Computed values

cubic indium(III) oxide (carriers: electrons) was studied in HSE (remark: or more), where its least vertical distance from the electrons' band to the next, near its edge, in HSE06 equals 3 eV. Within HSE, LiBiSe2 (P4_12_12) (carriers: electrons) is found to have a least vertical distance from the electrons' band to the next, near its edge, in HSE06 of 0.00 eV and a least vertical distance from the electrons' band to the next, near its edge, in HSE06, up to 5 eV of 0.00 eV. ordered In0.5Ga0.5F3 (Pn-3) (carriers: electrons) was studied in HSE, where its least vertical distance from the electrons' band to the next, near its edge, in HSE06 equals 2.37 eV and its least vertical distance from the electrons' band to the next, near its edge, in HSE06, up to 5 eV equals 2.37 eV. thortveitite-type indium disilicate was studied in HSE (remark: or more), where its least vertical distance from the electrons' band to the next, near its edge, in HSE06 equals 3 eV. ottemannite tin sesquisulfide (Pnma) (carriers: electrons) was studied in HSE, where its least vertical distance from the electrons' band to the next, near its edge, in HSE06 equals 0.00 eV, its least vertical distance from the electrons' band to the next, near its edge, in HSE06, up to 5 eV equals 0.00 eV and its limited density-of-states mass of the electrons in HSE06 equals 1.60 mₑ. BeGa2O4 (Pnma) (carriers: electrons) was studied in HSE, where its least vertical distance from the electrons' band to the next, near its edge, in HSE06 equals 2.03 eV and its least vertical distance from the electrons' band to the next, near its edge, in HSE06, up to 5 eV equals 2.03 eV. Within HSE, HgZn2Te2I2 (P-4m2) (carriers: both) is found to have a least vertical distance from the electrons' band to the next, near its edge, in HSE06 of 1.5 eV, a least vertical distance from the electrons' band to the next, near its edge, in HSE06, up to 5 eV of 1.50 eV, a hole mass in HSE06, in the lightest direction of 0.43 mₑ, a hole mass in HSE06, in the heaviest direction of 1.60 mₑ, a density-of-states mass of the holes in HSE06 of 0.53 mₑ and an assured density-of-states mass of the holes in HSE06 of 0.53 mₑ. Within HSE, HgPtTe2Cl2 (P3_121) (carriers: electrons) is found to have a least vertical distance from the electrons' band to the next, near its edge, in HSE06 of 0.03 eV and a least vertical distance from the electrons' band to the next, near its edge, in HSE06, up to 5 eV of 0.03 eV. MgCdGeO4 (P4_122) (carriers: electrons) was studied in HSE, where its least vertical distance from the electrons' band to the next, near its edge, in HSE06 equals 2.51 eV and its least vertical distance from the electrons' band to the next, near its edge, in HSE06, up to 5 eV equals 2.51 eV. Within HSE, Ag2BeSiO4 (Pc) is found to have a least vertical distance from the electrons' band to the next, near its edge, in HSE06 of 3.37 eV. Within HSE, Ag2ZnSiO4 (I-4) (remark: or more) is found to have a least vertical distance from the electrons' band to the next, near its edge, in HSE06 of 3 eV.